Relaxed structures from a DFT study of the reaction O-SnMe(NMe2)2* + H2O → O-SnMe(NMe2)(OH)* + HNMe2 (co-reactant's ligand exchange; following O-H* + SnMe(NMe2)3 → O-SnMe(NMe2)2* + HNMe2; the grafted Sn is bonded to one O of the surface) on hydroxylated bixbyite In2O3(111), with 3.4 bridging OH per nm²

They can include metastable forms and reference structures, such as a clean host or a free molecule. Learned potentials proposed many of the starting structures, and made any amorphous part.

A slab (C3H21In48NO79Sn), relaxed in r2SCAN+rVV10 with the first 49 atoms held:
153
Lattice="14.3236 0 0 -7.1618 12.4046 0 0 0 27.5" pbc="T T F"
H 4.276 0.312 6.001
H 11.913 3.546 6
H 5.291 8.563 6
H 0.086 6.326 6.257
H -1.729 9.163 6.256
H 1.632 9.319 6.257
O 4.125 0.157 6.938
O 12.12 3.493 6.937
O 5.232 8.755 6.94
O -0.043 6.332 7.211
O 1.694 9.202 7.21
O -1.659 9.272 7.21
O 3.449 5.996 7.622
O -3.696 6.416 7.621
O 0.241 12.394 7.621
O 8.838 3.029 7.812
O 5.363 3.233 7.812
O 7.277 6.14 7.812
O 10.528 0.13 7.859
O 2.008 3.218 7.858
O 8.942 9.052 7.859
In -1.904 5.331 8.169
In 3.492 8.091 8.17
In -1.595 11.385 8.169
In 3.666 1.933 8.328
In 7.031 1.986 8.265
In 10.812 2.209 8.328
In 9.084 5.096 8.264
In 5.364 5.319 8.264
In 7 8.26 8.328
In -0.003 8.269 8.389
In 1.7 5.216 8.525
In -3.497 8.32 8.525
In 1.79 11.269 8.525
In 0.347 2.245 8.673
In -5.394 10.978 8.673
In 5.04 11.583 8.672
O 1.87 0.644 8.817
O 12.826 1.298 8.816
O 6.782 10.46 8.818
O -0.257 4.351 9.133
O 3.517 10.007 9.134
O -3.268 10.448 9.133
O 5.279 0.783 9.196
O 11.002 4.181 9.196
O 5.198 7.437 9.195
O -1.653 7.294 9.305
O 1.667 7.327 9.305
O -0.021 10.185 9.306
O 7.318 2.253 10.324
O 5.453 4.946 10.328
O 8.722 5.21 10.33
O 10.551 1.843 10.528
O 3.48 2.346 10.524
O 7.449 8.217 10.524
O 1.946 4.889 10.692
O -3.91 8.279 10.687
O 1.96 11.641 10.696
O 0.295 2.022 10.846
O -5.56 11.143 10.843
O 5.245 11.64 10.851
In 2.058 0.874 11.17
In 5.411 1.291 11.2
In 12.539 1.342 11.163
In 10.505 4.047 11.207
In 5.571 7.07 11.202
In 6.882 10.19 11.157
In 0.006 4.14 11.31
In -3.586 10.336 11.304
In 3.551 10.314 11.336
In 7.166 4.133 11.367
In -2.059 7.394 11.448
In 8.76 1.199 11.465
In 3.822 4.22 11.459
In 1.796 6.932 11.463
In 8.904 6.987 11.46
In 0.274 10.486 11.463
O -1.612 9.534 11.749
O -0.288 6.255 11.77
O 1.876 9.009 11.827
O -1.927 3.389 11.942
O 5.194 9.037 11.938
O -3.263 12.386 11.95
O 6.875 0.07 12.113
O 10.846 5.929 12.131
O 3.777 6.426 12.139
O 5.605 3.044 12.376
O 8.891 3.322 12.381
O 6.998 6.031 12.377
O 12.661 0.941 13.297
O 1.655 0.982 13.315
O 7.198 10.485 13.294
O 9.131 0.839 13.48
O 0.273 3.948 13.491
O 3.334 4.068 13.46
O 9.029 7.485 13.461
O -3.88 10.202 13.483
O 3.565 10.619 13.516
O 0.342 10.265 13.748
O 1.509 6.938 13.824
O -1.859 7.633 13.793
In -0.353 6.03 13.934
In -1.776 9.708 13.914
In -1.684 3.053 14.103
In 2.036 9.053 14.081
In 5.365 9.427 14.077
In -3.677 12.349 14.113
In -7.158 12.4 14.219
In 7.317 0.024 14.289
In 3.527 6.045 14.322
In 10.656 6.348 14.321
In 10.861 0.167 14.44
In 5.241 3.159 14.447
In 7.288 6.29 14.448
In 1.9 2.931 14.464
In 8.974 2.951 14.458
In 8.751 9.298 14.456
O -2.001 5.061 14.777
O 3.83 8.131 14.835
O -1.789 11.622 14.789
O 7.059 2.114 14.893
O 8.963 5.051 14.896
O 5.483 5.225 14.904
O 3.684 1.839 15.05
O 10.904 2.27 15.018
O 6.912 8.305 15.027
O 0.034 1.943 15.397
O -5.485 11.403 15.398
O 5.478 11.482 15.354
O 2.229 4.74 15.742
O -4.102 8.129 15.706
O 2.018 11.963 15.787
H -0.761 8.36 16.09
H -0.117 1.934 16.348
H -0.54 10.124 16.27
H 5.328 11.132 16.251
N 1.243 8.973 16.426
H -5.441 11.508 16.354
H 2.572 4.592 16.629
H 1.175 6.865 16.584
H -4.306 7.94 16.627
C -0.204 9.144 16.623
H 4.139 9.169 16.551
H 2.733 7.579 16.975
C 1.658 7.717 17.072
O 4.114 9.93 17.169
Sn 2.259 10.645 17.187
H -0.482 9.054 17.682
H 1.385 7.701 18.137
H 0.978 12.017 19.112
C 1.741 11.244 19.165
H 2.635 11.638 19.645
H 1.374 10.389 19.728

A slab (C3H21In48NO79Sn), relaxed in r2SCAN+rVV10 with the first 49 atoms held:
153
Lattice="14.3236 0 0 -7.1618 12.4046 0 0 0 27.5" pbc="T T F"
H 4.276 0.312 6.001
H 11.913 3.546 6
H 5.291 8.563 6
H 0.086 6.326 6.257
H -1.729 9.163 6.256
H 1.632 9.319 6.257
O 4.125 0.157 6.938
O 12.12 3.493 6.937
O 5.232 8.755 6.94
O -0.043 6.332 7.211
O 1.694 9.202 7.21
O -1.659 9.272 7.21
O 3.449 5.996 7.622
O -3.696 6.416 7.621
O 0.241 12.394 7.621
O 8.838 3.029 7.812
O 5.363 3.233 7.812
O 7.277 6.14 7.812
O 10.528 0.13 7.859
O 2.008 3.218 7.858
O 8.942 9.052 7.859
In -1.904 5.331 8.169
In 3.492 8.091 8.17
In -1.595 11.385 8.169
In 3.666 1.933 8.328
In 7.031 1.986 8.265
In 10.812 2.209 8.328
In 9.084 5.096 8.264
In 5.364 5.319 8.264
In 7 8.26 8.328
In -0.003 8.269 8.389
In 1.7 5.216 8.525
In -3.497 8.32 8.525
In 1.79 11.269 8.525
In 0.347 2.245 8.673
In -5.394 10.978 8.673
In 5.04 11.583 8.672
O 1.87 0.644 8.817
O 12.826 1.298 8.816
O 6.782 10.46 8.818
O -0.257 4.351 9.133
O 3.517 10.007 9.134
O -3.268 10.448 9.133
O 5.279 0.783 9.196
O 11.002 4.181 9.196
O 5.198 7.437 9.195
O -1.653 7.294 9.305
O 1.667 7.327 9.305
O -0.021 10.185 9.306
O 7.315 2.253 10.324
O 5.456 4.945 10.325
O 8.722 5.216 10.329
O 10.553 1.844 10.524
O 3.477 2.34 10.524
O 7.448 8.219 10.526
O 1.942 4.88 10.688
O -3.906 8.281 10.691
O 1.958 11.644 10.692
O 0.295 2.023 10.847
O -5.56 11.14 10.849
O 5.252 11.643 10.851
In 2.054 0.871 11.177
In 5.41 1.287 11.202
In 12.54 1.345 11.16
In 10.505 4.053 11.206
In 5.569 7.074 11.205
In 6.884 10.189 11.169
In 0.002 4.141 11.312
In -3.582 10.334 11.314
In 3.561 10.321 11.322
In 7.165 4.137 11.367
In 8.759 1.203 11.452
In 3.822 4.215 11.451
In 1.789 6.922 11.454
In 8.905 6.991 11.463
In -2.055 7.397 11.456
In 0.265 10.493 11.459
O -0.293 6.251 11.777
O 1.873 9.016 11.781
O -1.609 9.535 11.772
O -1.93 3.39 11.941
O 5.195 9.039 11.953
O -3.266 12.385 11.955
O 6.873 0.063 12.122
O 10.847 5.934 12.135
O 3.772 6.415 12.122
O 5.603 3.042 12.371
O 8.891 3.332 12.376
O 6.997 6.035 12.379
O 12.665 0.945 13.295
O 1.645 0.971 13.324
O 7.191 10.483 13.314
O 9.137 0.85 13.454
O 0.272 3.946 13.491
O 3.331 4.053 13.452
O 9.028 7.487 13.464
O -3.875 10.201 13.498
O 3.563 10.621 13.502
O 1.514 6.956 13.791
O -1.853 7.633 13.811
O 0.354 10.248 13.788
In -0.339 6.037 13.956
In 2.069 9.057 13.981
In -1.761 9.702 13.953
In -1.684 3.061 14.1
In 5.374 9.424 14.111
In -3.676 12.342 14.119
In 7.151 12.395 14.238
In 7.324 0.027 14.303
In 3.524 6.022 14.307
In -3.663 6.35 14.326
In 10.859 0.179 14.413
In 5.24 3.153 14.443
In 1.895 2.923 14.461
In 8.975 2.953 14.451
In 7.289 6.287 14.451
In 8.756 9.295 14.469
O -1.996 5.062 14.778
O 3.855 8.082 14.783
O -1.784 11.623 14.801
O 7.059 2.123 14.883
O 8.967 5.051 14.898
O 5.486 5.214 14.897
O 10.907 2.273 15.021
O 3.679 1.835 15.051
O 6.925 8.299 15.057
O 0.027 1.936 15.407
O -5.497 11.403 15.413
O 5.426 11.445 15.365
O 2.197 4.767 15.701
O -4.107 8.122 15.712
O 1.95 12.092 15.768
H 2.851 8.568 16.147
O 1.984 9.031 16.294
H 5.127 11.28 16.3
H -0.124 1.94 16.358
H -5.442 11.512 16.368
H 2.417 4.707 16.634
H -4.295 7.932 16.636
Sn 2.127 10.813 17.201
H 4.568 8.864 17.55
N 4.127 10.917 17.758
H 11.122 0.557 18.235
H -0.302 11.236 18.213
C 4.732 9.682 18.255
H 5.817 9.816 18.337
C 4.401 12.048 18.643
C 0.613 10.903 18.699
H 5.484 12.207 18.715
H 0.472 9.913 19.126
H 4.36 9.38 19.245
H 0.894 11.611 19.475
H 4.027 11.903 19.667

A slab (C3H21In48NO79Sn), relaxed in r2SCAN+rVV10 with the first 49 atoms held:
153
Lattice="14.3236 0 0 -7.1618 12.4046 0 0 0 27.5" pbc="T T F"
H 4.276 0.312 6.001
H 11.913 3.546 6
H 5.291 8.563 6
H 0.086 6.326 6.257
H -1.729 9.163 6.256
H 1.632 9.319 6.257
O 4.125 0.157 6.938
O 12.12 3.493 6.937
O 5.232 8.755 6.94
O -0.043 6.332 7.211
O 1.694 9.202 7.21
O -1.659 9.272 7.21
O 3.449 5.996 7.622
O -3.696 6.416 7.621
O 0.241 12.394 7.621
O 8.838 3.029 7.812
O 5.363 3.233 7.812
O 7.277 6.14 7.812
O 10.528 0.13 7.859
O 2.008 3.218 7.858
O 8.942 9.052 7.859
In -1.904 5.331 8.169
In 3.492 8.091 8.17
In -1.595 11.385 8.169
In 3.666 1.933 8.328
In 7.031 1.986 8.265
In 10.812 2.209 8.328
In 9.084 5.096 8.264
In 5.364 5.319 8.264
In 7 8.26 8.328
In -0.003 8.269 8.389
In 1.7 5.216 8.525
In -3.497 8.32 8.525
In 1.79 11.269 8.525
In 0.347 2.245 8.673
In -5.394 10.978 8.673
In 5.04 11.583 8.672
O 1.87 0.644 8.817
O 12.826 1.298 8.816
O 6.782 10.46 8.818
O -0.257 4.351 9.133
O 3.517 10.007 9.134
O -3.268 10.448 9.133
O 5.279 0.783 9.196
O 11.002 4.181 9.196
O 5.198 7.437 9.195
O -1.653 7.294 9.305
O 1.667 7.327 9.305
O -0.021 10.185 9.306
O 7.319 2.252 10.324
O 5.454 4.946 10.327
O 8.722 5.21 10.329
O 10.551 1.843 10.528
O 3.479 2.346 10.524
O 7.449 8.217 10.524
O 1.946 4.889 10.692
O -3.91 8.279 10.687
O 1.96 11.641 10.696
O 0.295 2.022 10.846
O -5.56 11.144 10.844
O 5.246 11.64 10.851
In 2.058 0.874 11.171
In 5.411 1.291 11.2
In 12.539 1.341 11.163
In 10.505 4.047 11.207
In 5.571 7.07 11.202
In 6.882 10.19 11.158
In 0.006 4.139 11.309
In -3.586 10.336 11.304
In 3.551 10.314 11.336
In 7.166 4.133 11.366
In -2.059 7.394 11.449
In 8.76 1.198 11.465
In 3.822 4.22 11.458
In 1.796 6.932 11.463
In 8.904 6.987 11.46
In 0.274 10.486 11.463
O -1.612 9.534 11.749
O -0.289 6.255 11.769
O 1.877 9.009 11.826
O -1.926 3.389 11.942
O 5.194 9.037 11.938
O -3.263 12.386 11.95
O 6.875 0.07 12.114
O 10.846 5.93 12.131
O 3.777 6.426 12.138
O 5.604 3.044 12.374
O 8.892 3.322 12.38
O 6.998 6.031 12.377
O 12.661 0.94 13.297
O 1.655 0.982 13.316
O 7.199 10.485 13.294
O 9.131 0.838 13.48
O 0.274 3.949 13.491
O 3.334 4.068 13.458
O 9.029 7.486 13.461
O -3.879 10.202 13.484
O 3.564 10.62 13.516
O 0.343 10.265 13.749
O 1.509 6.937 13.823
O -1.859 7.633 13.793
In -0.354 6.029 13.934
In -1.775 9.708 13.915
In -1.683 3.053 14.103
In 2.036 9.053 14.081
In 5.365 9.428 14.078
In -3.676 12.348 14.113
In -7.158 12.4 14.22
In 7.316 0.025 14.289
In 3.527 6.045 14.321
In 10.656 6.348 14.321
In 10.861 0.167 14.441
In 5.24 3.16 14.444
In 7.288 6.291 14.448
In 1.901 2.931 14.463
In 8.975 2.952 14.457
In 8.752 9.298 14.457
O -2.001 5.061 14.777
O 3.831 8.13 14.833
O -1.789 11.622 14.791
O 7.058 2.118 14.885
O 8.964 5.051 14.895
O 5.483 5.225 14.902
O 3.684 1.839 15.049
O 10.905 2.27 15.019
O 6.912 8.305 15.028
O 0.033 1.944 15.397
O -5.485 11.404 15.398
O 5.477 11.481 15.354
O 2.231 4.74 15.741
O -4.101 8.13 15.706
O 2.017 11.965 15.79
H -0.756 8.346 16.09
H -0.12 1.936 16.348
H -0.542 10.111 16.273
H 5.323 11.13 16.25
N 1.246 8.969 16.425
H -5.441 11.508 16.355
H 2.575 4.59 16.627
H 1.183 6.861 16.585
H -4.307 7.939 16.626
C -0.201 9.133 16.623
H 4.141 9.175 16.556
H 2.741 7.579 16.971
C 1.665 7.714 17.071
O 4.114 9.938 17.171
Sn 2.255 10.644 17.187
H -0.477 9.039 17.683
H 1.395 7.699 18.136
C 1.728 11.222 19.168
H 0.716 11.621 19.17
H 2.422 11.993 19.496
H 1.796 10.361 19.829

A slab (C3H21In48NO79Sn), relaxed in r2SCAN+rVV10 with the first 49 atoms held:
153
Lattice="14.3236 0 0 -7.1618 12.4046 0 0 0 27.5" pbc="T T F"
H 4.276 0.312 6.001
H 11.913 3.546 6
H 5.291 8.563 6
H 0.086 6.326 6.257
H -1.729 9.163 6.256
H 1.632 9.319 6.257
O 4.125 0.157 6.938
O 12.12 3.493 6.937
O 5.232 8.755 6.94
O -0.043 6.332 7.211
O 1.694 9.202 7.21
O -1.659 9.272 7.21
O 3.449 5.996 7.622
O -3.696 6.416 7.621
O 0.241 12.394 7.621
O 8.838 3.029 7.812
O 5.363 3.233 7.812
O 7.277 6.14 7.812
O 10.528 0.13 7.859
O 2.008 3.218 7.858
O 8.942 9.052 7.859
In -1.904 5.331 8.169
In 3.492 8.091 8.17
In -1.595 11.385 8.169
In 3.666 1.933 8.328
In 7.031 1.986 8.265
In 10.812 2.209 8.328
In 9.084 5.096 8.264
In 5.364 5.319 8.264
In 7 8.26 8.328
In -0.003 8.269 8.389
In 1.7 5.216 8.525
In -3.497 8.32 8.525
In 1.79 11.269 8.525
In 0.347 2.245 8.673
In -5.394 10.978 8.673
In 5.04 11.583 8.672
O 1.87 0.644 8.817
O 12.826 1.298 8.816
O 6.782 10.46 8.818
O -0.257 4.351 9.133
O 3.517 10.007 9.134
O -3.268 10.448 9.133
O 5.279 0.783 9.196
O 11.002 4.181 9.196
O 5.198 7.437 9.195
O -1.653 7.294 9.305
O 1.667 7.327 9.305
O -0.021 10.185 9.306
O 7.319 2.252 10.324
O 5.454 4.946 10.327
O 8.722 5.21 10.329
O 10.551 1.843 10.529
O 3.479 2.346 10.524
O 7.449 8.217 10.524
O 1.946 4.889 10.692
O -3.91 8.279 10.687
O 1.96 11.641 10.696
O 0.295 2.022 10.846
O -5.56 11.144 10.844
O 5.246 11.64 10.851
In 2.058 0.874 11.171
In 5.411 1.291 11.2
In 12.539 1.341 11.163
In 10.505 4.047 11.207
In 5.571 7.07 11.202
In 6.883 10.19 11.158
In 0.006 4.14 11.31
In -3.586 10.336 11.305
In 3.551 10.314 11.336
In 7.166 4.133 11.367
In -2.059 7.394 11.449
In 8.76 1.198 11.465
In 3.822 4.22 11.458
In 1.796 6.933 11.463
In 8.904 6.987 11.46
In 0.274 10.486 11.462
O -1.612 9.534 11.75
O -0.288 6.255 11.77
O 1.876 9.009 11.827
O -1.926 3.389 11.942
O 5.194 9.037 11.938
O -3.263 12.386 11.951
O 6.874 0.069 12.114
O 10.846 5.929 12.131
O 3.777 6.426 12.138
O 5.604 3.044 12.374
O 8.892 3.322 12.38
O 6.998 6.031 12.377
O 12.662 0.94 13.297
O 1.655 0.983 13.316
O 7.199 10.485 13.294
O 9.131 0.838 13.481
O 0.274 3.949 13.491
O 3.334 4.068 13.458
O 9.029 7.485 13.461
O -3.879 10.202 13.484
O 3.565 10.62 13.515
O 0.343 10.265 13.749
O 1.508 6.939 13.825
O -1.859 7.633 13.794
In -0.353 6.03 13.935
In -1.775 9.708 13.916
In -1.683 3.053 14.103
In 2.037 9.054 14.082
In 5.365 9.428 14.078
In -3.677 12.349 14.114
In -7.158 12.4 14.219
In 7.316 0.025 14.289
In 3.527 6.045 14.321
In 10.656 6.348 14.322
In 10.861 0.167 14.441
In 5.24 3.16 14.445
In 7.288 6.291 14.448
In 1.901 2.932 14.464
In 8.974 2.952 14.457
In 8.752 9.298 14.456
O -2.001 5.061 14.777
O 3.831 8.13 14.831
O -1.789 11.622 14.791
O 7.058 2.118 14.888
O 8.963 5.051 14.896
O 5.483 5.225 14.903
O 3.684 1.84 15.049
O 10.904 2.27 15.018
O 6.912 8.305 15.028
O 0.033 1.944 15.397
O -5.484 11.404 15.398
O 5.478 11.481 15.354
O 2.231 4.74 15.742
O -4.102 8.129 15.706
O 2.02 11.963 15.79
H -0.758 8.354 16.096
H 5.326 11.129 16.25
H -0.119 1.936 16.348
H -0.539 10.118 16.276
N 1.245 8.971 16.43
H -5.441 11.51 16.355
H 2.577 4.59 16.627
H 1.177 6.863 16.584
H -4.308 7.939 16.626
C -0.202 9.139 16.628
H 4.144 9.171 16.555
H 2.737 7.576 16.973
C 1.662 7.714 17.073
O 4.119 9.935 17.169
Sn 2.261 10.644 17.19
H -0.478 9.048 17.688
H 1.391 7.695 18.138
C 1.763 11.229 19.176
H 0.808 11.75 19.177
H 2.544 11.898 19.532
H 1.716 10.35 19.816

A slab (C3H21In48NO79Sn), relaxed in r2SCAN+rVV10 with the first 49 atoms held:
153
Lattice="14.3236 0 0 -7.1618 12.4046 0 0 0 27.5" pbc="T T F"
H 4.276 0.312 6.001
H 11.913 3.546 6
H 5.291 8.563 6
H 0.086 6.326 6.257
H -1.729 9.163 6.256
H 1.632 9.319 6.257
O 4.125 0.157 6.938
O 12.12 3.493 6.937
O 5.232 8.755 6.94
O -0.043 6.332 7.211
O 1.694 9.202 7.21
O -1.659 9.272 7.21
O 3.449 5.996 7.622
O -3.696 6.416 7.621
O 0.241 12.394 7.621
O 8.838 3.029 7.812
O 5.363 3.233 7.812
O 7.277 6.14 7.812
O 10.528 0.13 7.859
O 2.008 3.218 7.858
O 8.942 9.052 7.859
In -1.904 5.331 8.169
In 3.492 8.091 8.17
In -1.595 11.385 8.169
In 3.666 1.933 8.328
In 7.031 1.986 8.265
In 10.812 2.209 8.328
In 9.084 5.096 8.264
In 5.364 5.319 8.264
In 7 8.26 8.328
In -0.003 8.269 8.389
In 1.7 5.216 8.525
In -3.497 8.32 8.525
In 1.79 11.269 8.525
In 0.347 2.245 8.673
In -5.394 10.978 8.673
In 5.04 11.583 8.672
O 1.87 0.644 8.817
O 12.826 1.298 8.816
O 6.782 10.46 8.818
O -0.257 4.351 9.133
O 3.517 10.007 9.134
O -3.268 10.448 9.133
O 5.279 0.783 9.196
O 11.002 4.181 9.196
O 5.198 7.437 9.195
O -1.653 7.294 9.305
O 1.667 7.327 9.305
O -0.021 10.185 9.306
O 7.319 2.252 10.324
O 5.454 4.946 10.327
O 8.722 5.211 10.329
O 10.551 1.843 10.528
O 3.479 2.345 10.524
O 7.449 8.217 10.524
O 1.946 4.888 10.692
O -3.91 8.279 10.687
O 1.96 11.641 10.695
O 0.295 2.022 10.846
O -5.56 11.144 10.844
O 5.246 11.64 10.851
In 2.058 0.874 11.171
In 5.411 1.291 11.2
In 12.539 1.341 11.163
In 10.505 4.047 11.207
In 5.571 7.07 11.202
In 6.882 10.19 11.158
In 0.006 4.139 11.31
In -3.586 10.336 11.304
In 3.551 10.314 11.336
In 7.166 4.134 11.366
In -2.059 7.394 11.449
In 8.76 1.199 11.464
In 3.822 4.22 11.458
In 1.796 6.932 11.463
In 8.904 6.987 11.46
In 0.274 10.486 11.463
O -1.612 9.534 11.749
O -0.289 6.255 11.77
O 1.877 9.009 11.826
O -1.926 3.389 11.943
O 5.194 9.037 11.939
O -3.263 12.386 11.951
O 6.875 0.069 12.114
O 10.846 5.93 12.131
O 3.777 6.426 12.138
O 5.603 3.044 12.374
O 8.892 3.323 12.38
O 6.998 6.031 12.377
O 12.662 0.94 13.297
O 1.655 0.982 13.316
O 7.198 10.485 13.296
O 9.132 0.84 13.478
O 0.274 3.948 13.491
O 3.334 4.068 13.458
O 9.029 7.486 13.461
O -3.88 10.203 13.485
O 3.564 10.62 13.515
O 0.343 10.264 13.748
O 1.508 6.937 13.824
O -1.86 7.633 13.793
In -0.354 6.029 13.934
In -1.775 9.708 13.915
In -1.684 3.053 14.103
In 2.037 9.053 14.081
In 5.365 9.427 14.08
In -3.676 12.349 14.114
In -7.158 12.4 14.219
In 7.318 0.024 14.29
In 3.527 6.045 14.321
In 10.656 6.349 14.321
In 10.86 0.167 14.439
In 5.24 3.16 14.444
In 7.288 6.29 14.448
In 1.9 2.931 14.463
In 8.975 2.952 14.456
In 8.752 9.298 14.457
O -2.001 5.061 14.777
O 3.831 8.13 14.831
O -1.788 11.622 14.792
O 7.058 2.118 14.885
O 8.963 5.051 14.896
O 5.483 5.225 14.903
O 3.684 1.84 15.049
O 10.904 2.269 15.019
O 6.912 8.304 15.03
O 0.033 1.943 15.397
O -5.485 11.404 15.399
O 5.475 11.478 15.354
O 2.231 4.739 15.742
O -4.102 8.129 15.707
O 2.009 11.967 15.785
H -0.752 8.336 16.087
H -0.12 1.936 16.348
H -0.549 10.101 16.274
H 5.324 11.146 16.258
N 1.246 8.969 16.426
H -5.442 11.509 16.355
H 2.578 4.588 16.627
H 1.195 6.861 16.587
H -4.311 7.937 16.626
C -0.203 9.124 16.623
H 4.15 9.202 16.599
H 2.75 7.588 16.97
C 1.674 7.717 17.072
O 4.105 9.969 17.204
Sn 2.238 10.654 17.191
H -0.479 9.027 17.683
H 1.406 7.7 18.138
H 0.669 11.689 19.114
C 1.662 11.246 19.154
H 2.375 11.986 19.513
H 1.665 10.382 19.816
